compound & space group & case & theory & remark & result \\
\hline
solid Ga(iPr-amd)3 & - & molecular crystal, space group R3, 1 formula unit per primitive cell, hypothetical packing copied from the In analogue, an ordered model of a disordered crystal & rev-vdW-DF2 & - & ρ 1.225 g/cm^3; lattice constant a 15.587 Å; lattice constant c 9.536 Å; wavenumber of the softest optical mode at Γ 53 cm^-1 \\
hydrogenated amorphous silicon carbonitride (SiCN:H) with 39% H & - & - & r²SCAN+rVV10 & the glass is a bond-switching model & mass density 1.89 g/cm^3 \\
cation–anion co-doped tetragonal HfO2 (P42/nmc) with Ta on 6.25% of cation sites and N on 3.12% of anion sites & - & stress-free, one quasi-random Hf30Ta2O62N2 cell & r²SCAN+rVV10 & the tetragonal cell is distorted, and is tetragonal only on average & mass density 10.497 g/cm^3; effective frequency of the polar phonons 226 cm^-1 \\
structurally amorphous Ti54B36N10 & - & melt-quenched & PBEsol & some light atoms bonded to each other; a learned potential made the glass & mass density 4.63 g/cm^3 \\
NiSi & Pnma & randomly placed Si atoms on Ni sites, 3.1 per 100 lattice sites, or 6% of the Ni sites & PBEsol & a cell changed shape, which a film might not allow & ρ 5.86 g/cm^3; relative volume difference from the pristine crystal with the same number of sites (uncertain by 0.5 percentage points or more) 1.6 % \\
oxygen-deficient m-Hf0.25Zr0.75O2, S.G. P21/c, 4.69% of the oxygen sublattice vacant without charge compensation & - & stress-free, one quasi-random Zr24Hf8O61 cell & r²SCAN+rVV10 & - & mass density 6.883 g/cm^3; effective frequency of the polar phonons 356 cm^-1 \\
wurtzite AlN with La on 33.3% of the cation sites & - & (0001) film at +1% biaxial strain, one quasi-random Al32La16N48 cell & r²SCAN+rVV10 & - & mass density 4.819 g/cm^3; effective polar phonon wavenumber perpendicular to c 398 cm^-1; ω_eff,∥ of the polar phonons (∥ c) 374 cm^-1 \\
polar orthorhombic (Pca21) Hf0.5Zr0.5O2 with Ga on 6.25% of the cation sites and compensating vacancies on 1.56% of the O sites & - & stress-free, one quasi-random Hf15Zr15Ga2O63 cell & r²SCAN+rVV10 & - & mass density 8.082 g/cm^3; effective frequency of the polar phonons 291 cm^-1 \\
crystalline Sn(NO3)4 & - & molecular crystal, space group P21/c, 4 formula units per primitive cell & rev-vdW-DF2 & - & ρ 2.655 g/cm^3; unique-axis lattice constant 13.799 Å; wavenumber of the softest optical mode at Γ 20 cm^-1 \\
vacancy-compensated Al-doped Pca2₁ HfO2, Al on 6.25% of cation sites and vacancies on 1.56% of O sites & - & (111) film at +2% biaxial strain, one quasi-random Hf30Al2O63 cell & r²SCAN+rVV10 & - & mass density 9.960 g/cm^3; effective frequency of the polar phonons 286 cm^-1 \\
w-Al0.75Sc0.25N:La with La at 8.33% of cation sites & - & (0001) film at -1% biaxial strain, one quasi-random Al32Sc12La4N48 cell & r²SCAN+rVV10 & - & mass density 3.848 g/cm^3; effective polar phonon wavenumber perpendicular to c 558 cm^-1; ω_eff,∥ of the polar phonons (∥ c) 458 cm^-1 \\
tetragonal (P42/nmc) HfO2 with Ti on 6.25% of the cation sites & - & clamped to the polar phase's (001) plane at 0% biaxial strain, in its own lowest orientation, one quasi-random Hf30Ti2O64 cell & r²SCAN+rVV10 & the tetragonal cell is distorted, and is tetragonal only on average & mass density 10.155 g/cm^3; effective frequency of the polar phonons 241 cm^-1 \\